Simulation summary

PBEsol predicts that Ta2Nb5 (#139) ((001) plane strained biaxially by +2%, remaining dimensions unchanged) has a density of states within about 0.2 eV of the Fermi level of 1.490 states/eV per atom, an energy relative to the unstrained cell of 16.27 meV/atom and a mean in-plane stress, positive in tension of 7.808 GPa.